Within r²SCAN, Al7P6Sb (space group R3m) is found to have a crystallographic density Dx of 2.724 g cm⁻³, an average nearest-neighbor distance of 2.385 angstrom, a lattice parameter a of 3.935 angstrom, a cell length c of 67.73 angstrom and an average Al-site bond length (4 nearest neighbors) of 2.415 angstrom.

Within r²SCAN, RbCuScF6 (space group P312, trigonal) is found to have a crystallographic density Dx of 3.321 g cm⁻³, an average nearest-neighbor distance of 2.117 angstrom, a lattice parameter a of 5.435 angstrom, a cell length c of 6.020 angstrom and an average Sc-site bond length (6 nearest neighbors) of 2.031 angstrom.

Within r²SCAN, CdRhSi2 (space group P4/nmm) is found to have a crystallographic density Dx of 7.025 g cm⁻³, an average nearest-neighbor distance of 2.524 angstrom, a lattice parameter a of 3.685 angstrom, a cell length c of 9.450 angstrom and an average Cd-site bond length (13 nearest neighbors) of 2.990 angstrom.

PtIrGeSi (space group Pm, monoclinic) was studied in r²SCAN, where its crystallographic density Dx equals 13.24 g cm⁻³, its average nearest-neighbor distance equals 2.438 angstrom, its lattice parameter a equals 5.535 angstrom, its b-axis lattice constant equals 3.605 angstrom, its cell length c equals 6.134 angstrom and its β (conventional cell) equals 90.17 deg.

Ta2TiSiC4 (space group P3m1, trigonal) (P3m1-ordered, unlike-pair fraction 20%) was studied in r²SCAN, where its crystallographic density Dx equals 7.820 g cm⁻³, its average nearest-neighbor distance equals 2.000 angstrom, its lattice parameter a equals 3.287 angstrom and its cell length c equals 22.06 angstrom.

HfHgGa2 (space group P4/mmm, tetragonal) was studied in GGA-PBEsol, where its crystallographic density Dx equals 12.04 g cm⁻³, its average nearest-neighbor distance equals 2.909 angstrom, its lattice parameter a equals 4.235 angstrom, its cell length c equals 3.988 angstrom and its average Hg-site bond length (12 nearest neighbors) equals 2.937 angstrom.

Ag3Te6BrCl2 (space group P1, triclinic) (under 6 GPa pressure) was studied in GGA-PBEsol, where its crystallographic density Dx equals 7.151 g cm⁻³, its average nearest-neighbor distance equals 2.715 angstrom, its distance from chlorine to the closest atom in its first coordination shell equals 2.768 angstrom, its longest Cl bond length in the first coordination shell equals 2.874 angstrom and its (V − V0)/V0 equals -15.14 %.

HfTi2GeO8 (space group Cmmm, orthorhombic) was studied in r²SCAN, where its crystallographic density Dx equals 6.167 g cm⁻³, its average nearest-neighbor distance equals 1.940 angstrom, its lattice parameter a equals 6.484 angstrom, its b-axis lattice constant equals 6.542 angstrom, its cell length c equals 6.028 angstrom and its average Ti-site bond length (6 nearest neighbors) equals 1.969 angstrom.

Al4NP2As (space group Pmm2, orthorhombic) was studied in r²SCAN, where its crystallographic density Dx equals 3.000 g cm⁻³, its average nearest-neighbor distance equals 2.153 angstrom, its lattice parameter a equals 3.697 angstrom, its b-axis lattice constant equals 7.522 angstrom, its cell length c equals 5.152 angstrom and its d_avg (Al site to first-shell neighbours) equals 2.217 angstrom.

Within HSE, In2Ga2BAs5 (space group Imm2, orthorhombic) (Imm2-ordered, unlike-pair fraction 60%) is found to have a crystallographic density Dx of 5.481 g cm⁻³ and an average nearest-neighbor distance of 2.414 angstrom.

MnMo5 (space group Cmmm) was studied in r²SCAN (remark: not the ground state), where its crystallographic density Dx equals 9.671 g cm⁻³, its average nearest-neighbor distance equals 2.688 angstrom, its lattice parameter a equals 4.453 angstrom, its b-axis lattice constant equals 9.352 angstrom, its cell length c equals 4.409 angstrom and its average Mn-site bond length (8 nearest neighbors) equals 2.721 angstrom.

Within r²SCAN, Hf3Ta3Si4 (space group Amm2, orthorhombic) is found to have a crystallographic density Dx of 11.87 g cm⁻³, an average nearest-neighbor distance of 2.550 angstrom, a lattice parameter a of 3.641 angstrom, a b-axis lattice constant of 9.592 angstrom, a cell length c of 9.539 angstrom and an average Hf-site bond length (6 nearest neighbors) of 2.718 angstrom.

Ag2AlInO4 (space group P2/m, monoclinic) was studied in HSE, where its crystallographic density Dx equals 6.810 g cm⁻³, its average nearest-neighbor distance equals 2.002 angstrom, its lattice parameter a equals 5.400 angstrom, its b-axis lattice constant equals 3.080 angstrom, its cell length c equals 6.453 angstrom and its β (conventional cell) equals 106.7 deg.

MgCd2ZnS4 (space group P-42m) was studied in GGA-PBEsol, where its crystallographic density Dx equals 4.043 g cm⁻³, its average nearest-neighbor distance equals 2.398 angstrom, its lattice parameter a equals 5.669 angstrom, its cell length c equals 5.658 angstrom and its average S-site bond length (4 nearest neighbors) equals 2.455 angstrom.

Within r2SCAN+D3(BJ), C6H6N2OSe2 (space group P2_1, monoclinic) is found to have a crystallographic density Dx of 2.373 g cm⁻³, an average nearest-neighbor distance of 1.254 angstrom, a lattice parameter a of 9.183 angstrom, a b-axis lattice constant of 4.614 angstrom, a cell length c of 10.14 angstrom and a β (conventional cell) of 114.2 deg.

Within r²SCAN, IrNiCuAl (space group Pmmm) is found to have a crystallographic density Dx of 11.46 g cm⁻³, an average nearest-neighbor distance of 2.548 angstrom, a b-axis lattice constant of 3.756 angstrom, a cell length c of 3.824 angstrom and an average Ir-site bond length (12 nearest neighbors) of 2.600 angstrom.

In experiments on RuO2 (P42/mnm), the density is 6.97 g/cm³ (rutile) and a = 4.51, c = 3.11 Å (tetragonal). RuO2 (space group P42/mnm) was studied in r²SCAN, where its crystallographic density Dx equals 7.064 g cm⁻³, its average nearest-neighbor distance equals 1.936 angstrom, its lattice parameter a equals 4.483 angstrom, its cell length c equals 3.112 angstrom and its average Ru-site bond length (6 nearest neighbors) equals 1.970 angstrom.

Au3BiTe4 (space group I4/mmm) was studied in r²SCAN, where its crystallographic density Dx equals 10.33 g cm⁻³, its average nearest-neighbor distance equals 2.890 angstrom, its lattice parameter a equals 5.987 angstrom, its cell length c equals 11.75 angstrom and its average Au-site bond length (6 nearest neighbors) equals 2.961 angstrom.

Within r²SCAN, Mg2Zn2STe3 (space group R3m, rhombohedral) is found to have a crystallographic density Dx of 4.317 g cm⁻³, an average nearest-neighbor distance of 2.587 angstrom, a lattice parameter a of 4.307 angstrom, a cell length c of 42.68 angstrom and an average Mg-site bond length (4 nearest neighbors) of 2.697 angstrom.

Within r²SCAN, TiFeNi2 (space group I4/mmm, tetragonal) (remark: doubtful) is found to have a crystallographic density Dx of 7.717 g cm⁻³, an average nearest-neighbor distance of 2.548 angstrom, a lattice parameter a of 3.603 angstrom, a cell length c of 7.330 angstrom and an average Ni-site bond length (12 nearest neighbors) of 2.562 angstrom.

Within HSE, ScTaN2O (space group Fmmm, orthorhombic) is found to have a crystallographic density Dx of 7.725 g cm⁻³, an average nearest-neighbor distance of 2.047 angstrom, a lattice parameter a of 7.574 angstrom, a b-axis lattice constant of 7.640 angstrom, a cell length c of 8.022 angstrom and an average Sc-site bond length (8 nearest neighbors) of 2.522 angstrom.

Within rVV10, GeFBr (space group P21/m) is found to have a crystallographic density Dx of 4.133 g cm⁻³, an average nearest-neighbor distance of 2.259 angstrom, a lattice parameter a of 5.764 angstrom, a b-axis lattice constant of 4.284 angstrom, a cell length c of 6.060 angstrom and a β (conventional cell) of 112.9 deg.

Within r²SCAN, CsIBr6 (space group P-1) is found to have a crystallographic density Dx of 3.817 g cm⁻³, an average nearest-neighbor distance of 2.748 angstrom, a lattice parameter a of 5.550 angstrom, a b-axis lattice constant of 7.200 angstrom, a cell length c of 8.752 angstrom and an average Cs-site bond length (6 nearest neighbors) of 3.753 angstrom.

LaPt2Pb2 (space group P4/nmm) was studied in r²SCAN, where its crystallographic density Dx equals 12.73 g cm⁻³, its average nearest-neighbor distance equals 2.851 angstrom, its lattice parameter a equals 4.776 angstrom, its cell length c equals 10.79 angstrom and its d_avg (Pb site to first-shell neighbours) equals 2.743 angstrom.